compound & symmetry & case & functional & remark & result & experimental value \\
\hline
PtTe & R-3m & free-standing 2D crystal, layer count 2 & rev-vdW-DF2 & - & work function 4.82 eV & - \\
Ga2AlP2As & P3m1 & (11-20) surface, 7.9 Å film & PBEsol+D3 & - & ionization energy 5.29 eV & - \\
TiSO & Cmmm & - & SevenNet-l3i5 (machine-learned potential) & doubtful: the cell and its end members may not have kept one structure & energy of mixing from TiO2 and TiS2 in the P42/mnm structure 155.4 meV/atom & - \\
SnSiC2 & P63mc & - & GGA-PBE & without LO-TO splitting & top optical phonon 868 cm-1 & - \\
Cd$_2$SnPb$_2$S$_5$ & R3m & (11-20)-oriented surface, film thickness 4.0 Å & GGA-PBEsol & - & surface energy 0.23 J/m2 & - \\
AlSi2TaO8 & I-4m2 & - & HSE06@PBE & - & calculated band gap 6.03 eV & - \\
SrTiO3 & Amm2 & - & GGA-PBE & - & lattice constant a 3.930 Å; lattice constant b 5.592 Å; lattice constant c 5.612 Å; density 4.941 g/cm³; mean distance to the nearest neighbour 2.062 Å; mean distance from Sr to its 12 nearest neighbours 2.795 Å & SrTiO3 (tausonite, cubic perovskite, Pm-3m): density = 5.12 g/cm³ \\
InSnO3Br & Pmmm & - & GGA-PBEsol & - & lattice constant a 3.595 Å; lattice constant b 4.005 Å; lattice constant c 6.595 Å & - \\
Ta$_2$Ag$_3$NaSb$_2$O$_{12}$ & R3 & - & GGA-PBE & - & density 7.745 g/cm³; mean distance to the nearest neighbour 2.084 Å; lattice constant a 5.552 Å; lattice constant c 27.57 Å; mean distance from Ag to its 3 nearest neighbours 2.405 Å; mean distance from Na to its 3 nearest neighbours 2.407 Å & - \\
SnMgO$_3$ & - & (0001)-oriented slab, around 10 angstroms thick, outermost magnesium swapped out for calcium & revPBE+D3 & - & ionization energy 3.44 eV & - \\
cubic SrF$_2$ & Fm-3m & (111)-oriented surface, film thickness 16.6 Å & HSE06@PBE & - & electron affinity 1.03 eV & - \\
ZrPbO$_3$ & P4mm & - & PBEsol0 & - & calculated band gap 3.82 eV & - \\
Mo$_2$W$_2$Se$_5$Te$_3$ & P3m1 & S on the Se site (SSe) (site 4 of 5), 1 in every 15 substituted & rev-vdW-DF2 & doubtful & lattice constant c 26.86 Å & - \\
Zr$_3$Si$_3$N$_8$ & R3 & C on the N site (CN) (next to 3 Si), 1 in every 16 substituted & GGA-PBEsol & - & lattice constant a 9.258 Å; lattice constant c 6.667 Å; mean distance from the doped site to its 3 nearest neighbours 1.887 Å; change in volume per atom 1.064 % & - \\
Ga$_6$SbBi$_5$ & Pmm2 & neutral Ga vacancy (VGa) (site 2 of 4), 24 atoms per supercell & r²SCAN & - & mean outward shift of the defect site's first shell of neighbours -0.314 Å; largest shift of a host atom 0.386 Å & - \\
Al$_5$Mo & P6$_3$22 & (10-10)-oriented surface, film thickness 4.2 Å & r²SCAN & - & work function 4.42 eV & - \\